Calculated properties

amorphous Si3N4 with 4.3 NH2 and 4.3 NH per nm², reaction [C6H5O]* + Ru(EtCp)2 → EtCp* + [C6H5O]Ru(EtCp) (Ru(EtCp)2 = bis(ethylcyclopentadienyl)ruthenium) at a full inhibitor layer of phenol (bound by phenol → C6H5O* + H*; 1.7 per nm²), less one molecule per cell,, 1.16 nm² cell, gas at 10 Pa / transition-state theory on r2SCAN+rVV10 (remark: not checked against measurements; from a constrained structure, not a true saddle; its edge-sharing tetrahedra may be unusually reactive; one patch of a glass that a learned potential made; the final products' energy is unknown; the slab has a lower form; with estimated vibrations) / log10 of the net turnover frequency in s⁻¹ at 150 °C, neglecting competing reactions: -53.1 / log10 of the net turnover frequency in s⁻¹ at 250 °C, neglecting competing reactions: -43.2 / log10 of the net turnover frequency in s⁻¹ at 350 °C, neglecting competing reactions: -36.5
bare (0001) face of ruthenium, reaction Hf(NMe2)4 → C8H23HfN4* + H* (by C-H scission; Hf(NMe2)4 = tetrakis(dimethylamido)hafnium) at a full inhibitor layer of diethyl disulfide (bound by Et2S2 → 2 C2H5S*; 2.5 per nm²), less one molecule per cell,, in-plane cell area 1.57 nm², pressure of the gas 10 Pa / transition-state theory on rev-vdW-DF2//r2SCAN+rVV10 (remark: not checked against measurements; an unconfirmed saddle; assumes that the H is carried off; no path to this product was searched; with estimated vibrations) / log10 of the net turnover frequency in s⁻¹ at 150 °C, neglecting competing reactions: -1.9 / log10 of the net turnover frequency in s⁻¹ at 250 °C, neglecting competing reactions: -2.8 / log10 of the net turnover frequency in s⁻¹ at 350 °C, neglecting competing reactions: -3.4
amorphous HfO2 with 6.7 OH per nm², reaction O-H* + Hf(NO3)4 → O-Hf(NO3)3* + HNO3 at a full inhibitor layer of bis(dimethylamino)dimethylsilane (bound by SiMe2(NMe2)2 + H* → SiC4H12N* + C2H7N; 1.7 per nm²), 1.19 nm² cell, gas at 10 Pa / transition-state theory on r2SCAN+rVV10 (remark: not checked against measurements; an unconfirmed saddle; one patch of a glass that a learned potential made; with estimated vibrations) / log10 of the net turnover frequency in s⁻¹ at 150 °C, neglecting competing reactions: 4.1 / log10 of the net turnover frequency in s⁻¹ at 250 °C, neglecting competing reactions: 4.0 / log10 of the net turnover frequency in s⁻¹ at 350 °C, neglecting competing reactions: 4.0
a-InGaZnO₄ slab with 6.9 surface OH per nm², reaction O-H* + RuCp2 → O-Ru(C5H5)* + CpH (RuCp2 = bis(cyclopentadienyl)ruthenium), in-plane cell area 1.16 nm², pressure of the gas 10 Pa / transition-state theory on optB88-vdW//r2SCAN+rVV10 (remark: r2SCAN+rVV10 missed its lab check on sticking probabilities; one patch of a glass that a learned potential made; the product can fall back, so it assumes a further step that takes 1 s; the slab has a lower form; with estimated vibrations) / log10 of the net turnover frequency in s⁻¹ at 150 °C, neglecting competing reactions: -12.9 / log10 of the net turnover frequency in s⁻¹ at 250 °C, neglecting competing reactions: -9.7 / log10 of the net turnover frequency in s⁻¹ at 350 °C, neglecting competing reactions: -7.4 / log10 of the net turnover frequency in s⁻¹ at 450 °C, neglecting competing reactions: -6.1
bare (110) face of tungsten, reaction HfCl4 → HfCl3* + Cl* at a full inhibitor layer of phenylphosphonic acid (bound by PhPO3H2 → PC6H6O3* + ½ H2; 2.0 per nm²), less one molecule per cell,, in-plane cell area 1.48 nm², pressure of the gas 10 Pa / transition-state theory on optB88-vdW//r2SCAN+rVV10 (remark: not checked against measurements; other bonds change too; with estimated vibrations) / log10 of the net turnover frequency in s⁻¹ at 150 °C, neglecting competing reactions: 4.0 / log10 of the net turnover frequency in s⁻¹ at 250 °C, neglecting competing reactions: 3.5 / log10 of the net turnover frequency in s⁻¹ at 350 °C, neglecting competing reactions: 3.1
bare (111) face of copper, reaction [C6H6N]* + HfCp2Me2 → Me* + [C6H6N]Hf(C5H5)2Me (HfCp2Me2 = bis(cyclopentadienyl)dimethylhafnium) at a full inhibitor layer of aniline (bound by aniline → C6H6N* + ½ H2; 5.4 per nm²), less one molecule per cell,, in-plane cell area 1.48 nm², pressure of the gas 10 Pa / transition-state theory on r2SCAN+rVV10 (remark: not checked against measurements; a surface atom is drawn up, over an unknown barrier; an inhibitor lifts off the surface, over an unknown barrier; from a constrained structure, not a true saddle; with estimated vibrations) / log10 of the net turnover frequency in s⁻¹ at 150 °C, neglecting competing reactions: -16.9 / log10 of the net turnover frequency in s⁻¹ at 250 °C, neglecting competing reactions: -13.7 / log10 of the net turnover frequency in s⁻¹ at 350 °C, neglecting competing reactions: -11.8
hydroxylated monoclinic ZrO2(-111), with 4.5 bridging OH per nm², carrying the product of O-H* + MoCp2H2 → O-MoH2(C5H5)* + CpH, reaction MoH2(C5H5)* + H2 → MoH3* + CpH, 1.33 nm² cell, gas at 10 Pa / transition-state theory on r2SCAN+rVV10 (remark: not checked against measurements; the saddle covers only part of the step) / log10 of the net turnover frequency in s⁻¹ at 150 °C, neglecting competing reactions: -12.9 / log10 of the net turnover frequency in s⁻¹ at 250 °C, neglecting competing reactions: -9.1 / log10 of the net turnover frequency in s⁻¹ at 350 °C, neglecting competing reactions: -6.5 / log10 of the net turnover frequency in s⁻¹ at 450 °C, neglecting competing reactions: -4.6
amorphous Al2O3 with 7.2 OH per nm², reaction O-[C8H11O2Si]* + MoCl5 → O-MoCl4* + [C8H11O2Si]Cl at a full inhibitor layer of trimethoxy(phenyl)silane (bound by SiPh(OMe)3 + H* → SiC8H11O2* + CH4O; 1.8 per nm²), less one molecule per cell,, 1.11 nm² cell, gas at 10 Pa / transition-state theory on r2SCAN+rVV10 (remark: not checked against measurements; an unconfirmed saddle; one patch of a glass that a learned potential made; the slab has a lower form; with estimated vibrations) / log10 of the net turnover frequency in s⁻¹ at 250 °C, neglecting competing reactions: 0.8 / log10 of the net turnover frequency in s⁻¹ at 400 °C, neglecting competing reactions: 1.9 / log10 of the net turnover frequency in s⁻¹ at 550 °C, neglecting competing reactions: 1.4